{"compound": "WMn2FeP4", "space_group": "Cc", "method": "r2SCAN meta-GGA", "formation energy [eV per atom]": -0.43}
{"compound": "tetragonal Ba₂Mn₃P₂O₂", "space_group": "I4/mmm", "method": "r2SCAN meta-GGA", "formation energy [eV per atom]": -1.66}
{"compound": "orthorhombic Na₂ZnSiS₄", "space_group": "Pmn2₁", "method": "r2SCAN+rVV10", "formation energy [eV per atom]": -1.07}
{"compound": "trigonal ScTa₄C₃F", "space_group": "P-3m1", "method": "r2SCAN meta-GGA", "formation energy [eV per atom]": -1.29}
{"compound": "monoclinic SeO₂Cl₂", "space_group": "P2₁/c", "method": "r2SCAN+D4", "formation energy [eV per atom]": -0.39}
{"compound": "monoclinic NaVO₃", "space_group": "Cm", "system": "no spin", "method": "r2SCAN meta-GGA", "formation energy [eV per atom]": -2.47, "lab value": "NaVO3 (C2/c): formation enthalpy = -1145.8 kJ/mol (298 K)"}
{"compound": "monoclinic K₃Fe₂Cl₉", "space_group": "C2", "method": "r2SCAN+U+rVV10", "formation energy [eV per atom]": -1.60}
{"compound": "hexagonal ZrTiAl", "space_group": "P6₃/mmc", "method": "r2SCAN meta-GGA", "formation energy [eV per atom]": -0.36}
{"compound": "monoclinic BaAlF₅", "space_group": "P2₁", "method": "r2SCAN meta-GGA", "formation energy [eV per atom]": -4.06}
{"compound": "tetragonal TlAg₅Se₃", "space_group": "P4/mbm", "method": "r2SCAN+rVV10", "formation energy [eV per atom]": -0.17}
{"compound": "tetragonal Sr₂CoH₅", "space_group": "I4mm", "method": "r2SCAN+rVV10", "formation energy [eV per atom]": -0.54}
{"compound": "triclinic Tl₃PS₄", "space_group": "P-1", "method": "r2SCAN+rVV10", "formation energy [eV per atom]": -0.50}
{"compound": "Lu2NCl3", "space_group": "C2/c", "method": "GGA-PBE", "formation energy [eV per atom]": -2.07}
{"compound": "rhombohedral Gd₂Pt₁₇", "space_group": "R-3m", "method": "GGA-PBE", "formation energy [eV per atom]": -0.39}
{"compound": "KMgH3", "space_group": "R-3", "method": "HSE06 hybrid DFT", "formation energy [eV per atom]": -0.23}
{"compound": "hexagonal Li₂CdAs₂", "space_group": "P6₃mc", "method": "r2SCAN+rVV10", "formation energy [eV per atom]": -0.43}
{"compound": "tetragonal LiInO₂", "space_group": "I4₁/amd", "method": "GGA-PBE", "formation energy [eV per atom]": -1.70}
{"compound": "Lu10Mn12CuC18", "space_group": "I-43m", "method": "r2SCAN meta-GGA", "formation energy [eV per atom]": -0.34}
{"compound": "rhombohedral CrAt₃", "space_group": "R-3", "method": "r2SCAN+rVV10", "formation energy [eV per atom]": -0.41}
{"compound": "orthorhombic UO₂(O₂)·2H₂O", "space_group": "Pnma", "method": "r2SCAN+rVV10", "formation energy [eV per atom]": -1.73, "lab value": "formation enthalpy = -436 kcal/mol for UO4(H2O)2 (orthorhombic)"}
{"compound": "tetragonal LaIrC", "space_group": "P4₂/mmc", "method": "r2SCAN meta-GGA", "formation energy [eV per atom]": -0.56}
{"compound": "HfCo3B2", "space_group": "Cmmm", "system": "no spin", "method": "GGA-PBE", "formation energy [eV per atom]": -0.59}
{"compound": "orthorhombic RbBr·H₂O", "space_group": "Pmma", "method": "r2SCAN+D3", "formation energy [eV per atom]": -1.41}
{"compound": "monoclinic Co₃PdF₁₂", "space_group": "C2/c", "method": "r2SCAN+U", "formation energy [eV per atom]": -1.96}
{"compound": "Hf3InN", "space_group": "Pm-3m", "method": "r2SCAN meta-GGA", "formation energy [eV per atom]": -0.81}
{"compound": "triclinic ordered Sn₀.₂Ge₀.₈Te", "space_group": "P1", "method": "r2SCAN+rVV10", "formation energy [eV per atom]": -0.08}
{"compound": "hexagonal Ca₂Cd₃GeP₂", "space_group": "P6₃/mmc", "method": "r2SCAN meta-GGA", "formation energy [eV per atom]": -0.63}
{"compound": "CaPtPb", "space_group": "P4/nmm", "method": "r2SCAN meta-GGA", "formation energy [eV per atom]": -0.56}
{"compound": "orthorhombic RhPtSi", "space_group": "Pnma", "method": "r2SCAN meta-GGA", "formation energy [eV per atom]": -0.73}
{"compound": "cubic ordered Sr₀.₅Ca₀.₅FeO₃", "space_group": "Fm-3m", "method": "r2SCAN+U", "formation energy [eV per atom]": -2.21}
{"compound": "monoclinic LiMoF₄", "space_group": "P2/m", "method": "r2SCAN+U", "formation energy [eV per atom]": -2.83}
{"compound": "tetragonal LaPaO₄", "space_group": "I4₁/amd", "method": "r2SCAN+rVV10", "formation energy [eV per atom]": -4.00}